Calculated properties

Crystal & System & Method & Remark & Ru 3d5/2 binding energy (referenced to the Fermi level, calibrated to one measured line) [eV] & ΔBE(Ru 3d5/2) vs. the substrate peak [eV] & Initial-state term of ΔE$_{B}$(Ru 3d5/2) relative to the substrate line [eV] & Final-state contribution to the Ru 3d5/2 core-level shift relative to the substrate peak [eV] \\
\hline
clean Ru(0001) surface & surface Ru atom (bonded to 9 Ru, and to 2 C and Co of the adsorbate; 0.1 Å above the adsorbate-free surface's top heavy atom; one of 2 alike) beside intact adsorbed dicobalt hexacarbonyl tert-butylacetylene, θ = 0.63 nm⁻² & r²SCAN ΔSCF on r²SCAN+rVV10 geometries & its lab check passed, but had no case like this; partly dissociated, with a bond stretched by over 18% & 279.84 & -0.16 & -0.19 & 0.03 \\